Computed values

Compound; Symmetry; Case; Method; Remark; Result
reactant complex of the gas-phase abstraction Hf(N(CH3)2)3Cp + CH3 → Hf(CH3NCH2)(N(CH3)2)2Cp + CH4; -; doublet state; ωB97M-V//ωB97X-D3(BJ); not checked against measurements; enthalpy at 298 K relative to the separated reactants -9.8 kJ/mol
(Be, Ge)-codoped w-GaN with Be on 16.7% and Ge on 16.7% of cation sites; -; σ = 0, monodomain, single SQS configuration, Ga32Be8Ge8N48; r2SCAN meta-GGA; not checked against measurements; "elastic constant C11 362 GPa; elastic constant C12 121 GPa; elastic constant C13 90 GPa; elastic constant C33 398 GPa; elastic constant C44 103 GPa"
cleavage of the Ga–O bond in the Ga(OH)2(H2O)–OZn(OH)(H2O)2 cluster (a model of In, Ga, Zn or Sn oxide, e.g. IGZO or ITO) by aqueous HF; -; 3 additional explicit water molecules, 1 M etchant, pathway in which the metal first binds the incoming group; ωB97M-V/C-PCM//B3LYP-D4; "this method missed its lab check; the metal has fewer neighbors than in many solids, so may react far more easily than its film; the metal may hold too few waters; ωB97M-V's barriers on metals are below measured ones; forms with a further bridge, which can be much lower, were left out"; "Gibbs energy barrier at 25 °C (largest rise from the reactants or any minimum reached first) 36.7 kJ/mol; log10 of the Eyring rate per bond in s⁻¹ (25 °C, 1 mol/L of etchant) 6.4"
SiO2/4H-SiC(1-100); -; "interstitial H (charge 0; spin moment 1 μB; 1.8 Å into the amorphous SiO2 from the interface; nearest its centre are H at 0.0 Å, O at 1.0 Å and O at 2.0 Å) in a stack"; PBEsol on HSE06 geometries; "atoms' shifts narrowly missed their lab check; one small model of the interface; its carriers may lie in a trap of the stack's own; the H stays a proton, with its electrons on the stack's own atoms"; "initial-state O 1s binding-energy shift caused by the defect (one atom 1.0 Å from the defect's centre) -0.43 eV; initial-state O 1s binding-energy shift caused by the defect (one atom 2.0 Å from the defect's centre) 0.47 eV; initial-state Si 2p binding-energy shift caused by the defect (one atom 2.2 Å from the defect's centre) -0.04 eV; initial-state O 1s binding-energy shift caused by the defect (one atom 2.6 Å from the defect's centre) 0.00 eV; initial-state C 1s binding-energy shift caused by the defect (one atom 2.6 Å from the defect's centre) -1.28 eV; initial-state Si 2p binding-energy shift caused by the defect (one atom 2.7 Å from the defect's centre) 0.06 eV"
gas-phase ligand metathesis Rh(hfac)(CO)2 + Al(CH3)2Cl → RhCl(CO)2 + Al(hfac)(CH3)2; -; hfac: hexafluoroacetylacetonate; PW6B95-D3(BJ)//ωB97X-D3(BJ); "not checked against measurements; the saddle lies below the separated products"; activation enthalpy at 298 K (from separated reactants, singlet path) -46.0 kJ/mol
(1-102)-oriented α-Al2O3 with 12.3 HF/nm² adsorbed on a previously adsorbate-free surface; -; cell area 1.22 nm²; r2SCAN+rVV10; "a rebuilt layer, which a real surface needn't reach; from a provisional projection"; "mean ICOHP of the intact back bonds to Al before the modification (surface O bonded to 1 H of the added atoms) -5.10 eV; mean ICOHP of the intact back bonds to Al after the modification (surface O bonded to 1 H of the added atoms) -4.17 eV"
SiH3 adsorbed on the Si-terminated Mo3Si(110) surface pre-covered by 17.0 O nm⁻²; -; A = 1.35 nm²; rev-vdW-DF2; "the surface itself rearranges; the layer rearranges into a lower form than its reference; the layer has a lower arrangement that the search missed; the search may have missed a lower arrangement of the layer; may include a further rebuilding of the surface"; "net Bader charge on the adsorbate 0.50 e; work function change on adsorption -0.54 eV; highest harmonic wavenumber of the adsorbate 2195 cm-1"
polar orthorhombic (Pca21) Hf0.5Zr0.5O2 with N on 3.12% of the anion sites and compensating vacancies on 1.56% of the O sites; -; biaxially strained (-2%) (001) film, single Hf16Zr16O61N2 SQS, coherent polarization reversal, O-crossing path through Pbcm (cation planes traversed); r2SCAN+rVV10; -; "mean travel of the anions relative to the cations 0.701 Å; effective charge of an anion over its travel -1.96 e"
the aqueous cleavage of the Ga-As bond of Ga(OH)2(H2O)-AsH2 (a cluster model of GaAs) by HF; -; no further explicit waters, etchant at 1 mol/L, a path on which the metal first binds the new group; ωB97M-V/SMD//B3LYP-D4; "this method missed its lab check; includes the metal's uptake of water; the metal may hold too few waters"; "Gibbs energy of the reactant complex relative to the separated reactants (25 °C) -9.3 kJ/mol; Gibbs energy of the first transition state relative to the separated reactants (Ga-F forms, Ga-O breaks and H transfer, 25 °C) 22.1 kJ/mol; Gibbs energy of the first intermediate relative to the separated reactants (with the bond whole and a new group other than water on the metal, 25 °C) -37.8 kJ/mol; Gibbs energy of the second transition state relative to the separated reactants (2 H transfers, 25 °C) 50.5 kJ/mol; Gibbs energy of the second intermediate relative to the separated reactants (with the bond whole and a new group other than water on the metal, 25 °C) -14.3 kJ/mol; Gibbs energy of the product complex relative to the separated reactants (25 °C) -19.3 kJ/mol"
In_Ti substitutional defect in amorphous Ru50Ti50; -; averaged over sites; PBEsol on r2SCAN geometries; "the same calculation in r2SCAN missed its lab check; a learned potential made the glass; only 1 site gave a value; sites were chosen for an easy hop of the host's atom"; activation energy of the vacancy hop relative to Ti's own (barrier difference less binding) 0.17 eV
a free-standing (10-10) film of 6 cation layers cut from wurtzite (P63mc) ZnO; -; 2×1 cell, bare, doped with 1 In for Zn and 1 N for O per 34 Å² cell, dopants in the outermost cation layer; r2SCAN+rVV10; "not checked against measurements; the k-mesh can miss a band edge"; "ionisation energy (face near the dopants) 5.82 eV; ionisation energy (far face) 5.90 eV; electron affinity (face near the dopants) 4.76 eV; electron affinity (far face) 4.84 eV; calculated band gap (counting any surface states) 1.06 eV"
OH⁻-mediated breaking of the Si–H bond of SiH(NH2)2–H in water (cluster model for H-rich nitride or polysilazane); -; associative attack at 1 molar etchant, with 3 more water molecules included explicitly; LC-ωPBE-D3(BJ)/SMD//B3LYP-D4; this method missed its lab check; Gibbs energy of the product complex relative to the separated reactants (25 °C) -65.4 kJ/mol
near-interface hydrogen interstitial in a-HfO2/ML-WSe2; -; 0.4 Å deep on the ML WSe2 side of interface 2, +1 charge state bonded to 1 O, -1 charge state bonded to 1 Hf; TASK; "one site in one model; its depth differs with its charge; the same calculation in HSE06 missed its lab check"; effective correlation energy U (charge 0) -2.67 eV
ordered Hf0.5Zr0.5O2; Pc, monoclinic; nearest-neighbor La(Hf)–Al(Zr) pair, polar orthorhombic phase, Hf and Zr in alternate (001) planes, charge -1, spin 1/2, about C1 symmetry, nucleus: O with 1 Al at 1.88 Å, 1 Hf at 2.11 Å, 1 O at 2.11 Å and 1 La at 2.49 Å, with the most spin; DD-PBE0 on HSE06 geometries; this charge is never the stable one; "isotropic ¹⁷O hyperfine coupling a -54.6 MHz; axial ¹⁷O hyperfine coupling b (A∥ = a + 2b) -77.9 MHz; quadrupole coupling eQVzz/h of ¹⁷O -7.50 MHz; net spin on the atom (in its Voronoi cell) 0.484 electrons"
amorphous In-Ga oxide (In:Ga = 1:5); -; "Ga atom (bonded to 4 O; to 5 O without the defect; 2.17 Å from the defect) at an O vacancy (charge 0; the missing O was bonded to 3 Ga; nearest metals Ga at 1.7 Å, Ga at 2.2 Å, Ga at 2.2 Å, Ga at 3.4 Å and Ga at 3.5 Å)"; HSE06 on r2SCAN geometries; "such values missed their lab check; a learned potential made the glass; includes a lasting rearrangement of the glass"; quadrupole coupling C_Q of ⁷¹Ga -19.0 MHz
gaseous Hf(SiCl3)(NMe2)3⁻; -; doublet, anion of: tris(dimethylamido)(trichlorosilyl)hafnium; ωB97X-D3(BJ); -; zero-point energy 6.765 eV
zirconium silicate; I41/amd, tetragonal; K(Si), growth conditions chosen to minimise the dopant's formation energy, chemical potentials of -2.85 eV (K) and -7.11 eV (Si) referenced to the elements; r2SCAN with HSE06 band edges + a polaron self-interaction correction; "not converged with the cell's size; not checked against measurements"; formation energy with Fermi level at valence band top (charge -2) 13.40 eV
α-SiO2(0001) (quartz) bearing 9.7 geminal Si-OH groups per nm²; -; ordered monolayer of the silanetriol C11H27NO3Si (O-H* + R-Si(OH)3 → O-Si(OH)2R* + H2O, R = 11-aminoundecyl), molecules packed at 3.25 per nm², 2 to a cell; rev-vdW-DF2; "not checked against measurements; the silanes aren't cross-linked"; "reaction energy per molecule (from the uncoated surface and the gas, negative if favourable) -1.38 eV; reaction energy per area (from the uncoated surface and the gas, negative if favourable) -4.5 eV/nm²"
polar orthorhombic hafnium oxide; Pca21, orthorhombic; nearest-neighbor Sr(Hf)–Sr(Hf) pair, lowest-energy configuration for each charge state; r2SCAN meta-GGA; not checked against measurements; "relaxation volume (charge -1, Fermi level at the valence band top) 28.1 Å³; relaxation volume (charge -1, Fermi level at the conduction band bottom) 26.3 Å³"
H/Ge(001)-(2×1), H-covered everywhere but the reaction site; -; reaction AsCl3(g) → AsCl2* + Cl* (dissociative adsorption) at the two atoms of one dimer (bare Ge and bare Ge), surface supercell of 2.56 nm²; transition-state theory on RPBE//r2SCAN+rVV10; "r2SCAN+rVV10 missed its lab check on barriers; a barrierless path may exist"; "log10 of the rate of crossing the barrier in s⁻¹ (from the gas at 1 Torr, per free site, 300 °C) -0.3; log10 of the rate of crossing the barrier in s⁻¹ (from the gas at 1 Torr, per free site, 400 °C) -0.1; log10 of the rate of crossing the barrier in s⁻¹ (from the gas at 1 Torr, per free site, 500 °C) 0.1"
the reaction EtCpH* → (EtCp)* + H* on Si-terminated NiSi2(111) precovered with 13.0 Si per nm²; -; 1.15 nm² cell, EtCpH: 1-ethylcyclopentadiene; optB88-vdW//rev-vdW-DF2; "the same calculation in rev-vdW-DF2 missed its lab check on clean surfaces' barriers; the surface itself rearranges; the barrier may be too high, as the path starts above the reactants' lowest state"; activation barrier from the adsorbed reactant 1.58 eV
amorphous In-Ga oxide (In:Ga = 3:1); -; In atom (bonded to 6 O at 2.07 to 2.37 Å), defect-free, quenched sample 7; r2SCAN meta-GGA; "such values missed their lab check, which had only other elements; a learned potential made the glass"; "quadrupole coupling C_Q of ¹¹⁵In -196 MHz; field-gradient asymmetry η 0.43"
the reaction Mo(N(CH3)2)2N* → Mo(N(CH3)2)2* + N* on Mo/N-terminated β-Mo2N(001); -; -; rev-vdW-DF2; this method missed its lab check; activation barrier from the adsorbed reactant 1.53 eV
fcc Cu Σ27(115)[1-10] symmetric tilt grain boundary with a solute Ni atom; -; solute concentration at the boundary of 1 atom/1.00 nm²; r2SCAN meta-GGA; not checked against measurements; free-surface segregation energy from a substitutional site in bulk Cu (negative if bound) (solute at its most stable site on either fracture surface) 0.00 eV
amorphous Ga-Zn mixed oxide with a molar Ga-to-Zn ratio of 1:2; -; O atom (neighbours Ga at 1.83 Å (which has 4 O), Ga at 1.99 Å (5 O), Zn at 2.05 Å (4 O), Zn at 2.43 Å (5 O)), defect-free, melt-quenched sample 6, broadened by 1 eV, energy scale aligned to the experimental peak of ZnO; LAK with a full core hole on r2SCAN geometries; "such values missed their lab check; a learned potential made the glass"; "onset of the O K-edge absorption (where the cross-section reaches 0.25 Mb) 532.04 eV; centroid of the O K-edge absorption (over 528 to 548 eV) 538.64 eV; peak energy of the O K-edge absorption (1st of 2 peaks) 535.4 eV; peak energy of the O K-edge absorption (2nd of 2 peaks) 542.3 eV"
BiSbTe3; P2/m; Cd on Bi's site, an ordered alloy, in the growth that favours it most, with chemical potentials relative to the elements of -1.03 eV for Cd and -0.67 eV for Bi; r2SCAN+rVV10 with HSE06 band edges; "an unsure finite-size correction; not checked against measurements"; "formation energy with Fermi level at valence band top (charge -1) 0.37 eV; formation energy with Fermi level in mid gap 0.06 eV"
Ge impurity in the Σ5 (001) twist GB of fcc Ir; -; solute concentration at the boundary of 1 atom/0.74 nm²; RPBE; only its sign in r2SCAN was checked against measurements; Rice-Wang change in the work of separation per solute atom (negative if embrittling) (solute at its most stable site on either fracture surface) -1.75 eV
fluorinated wurtzite ZnO(10-10), with 11.9 F per nm²; -; ligand transfer F* + CH3OH → OCH3* + HF, which hands OCH3 to a top Zn atom (originally bonded to 4 F and 1 O), 1.34 nm² cell; HSE06-D3(BJ)//r2SCAN+rVV10; "r2SCAN+rVV10 missed its lab check on barriers; a higher saddle may lie on the way; the surface is metastable, as it has a lower form"; "activation barrier (from the adsorbed state) 0.57 eV; transition-state energy (relative to the separated reactants) -0.24 eV; reverse barrier (from the adsorbed products) 0.10 eV; overall barrier (largest rise from any state to a later one, desorption included) 0.76 eV"
4H-silicon carbide; -; Re(Si), 4H structure, defect on Si_h with net charge +1 and 2 unpaired electrons, carrier scattering not included, 1e20 defects per cm³, mean over crystal directions; r2SCAN + T-matrix and Boltzmann transport; "this method missed its lab check on dopants that give free carriers; the defect's scattering is probably a little low; leaves out scattering by the defect's spin or reorientation"; "reduction of the lattice thermal conductivity at 300 K 69 %; added thermal resistivity at 300 K 5.1 m K/kW"
clean (110) surface of molybdenum; -; band of the C-H stretch of CH3 bonded to three Mo (one mode per cell) at the reacting site after the step AlMe2(OiPr) → AlMe(OiPr)* + Me*, simulation cell of 1.1 nm²; DFT (PBEsol); "such values missed their lab check in r2SCAN+rVV10; the product may have lower forms"; harmonic wavenumber 2766 cm-1
molybdenum impurity at the CSL Σ9 (221)[1-10] symmetric tilt boundary in fcc rhodium; -; solute concentration at the boundary of 1 atom/0.87 nm²; DFT (PBEsol); only its sign in r2SCAN was checked against measurements; Rice-Wang change in the work of separation per solute atom (negative if embrittling) (solute at its most stable site on either fracture surface) -0.21 eV
a single Co adatom on Au(111) under 3% of biaxial tension; -; -; transition-state theory on PBEsol with r2SCAN+rVV10's prefactor; not checked against measurements; "rate per path of hopping in the easiest direction (25 °C) 4.7e+10 s⁻¹; rate per path of hopping in the easiest direction (100 °C) 1.1e+11 s⁻¹"